Ag5Au in Cmmm, #65 was studied in r²SCAN, where its density of states at the Fermi energy equals 0.24 per eV per atom.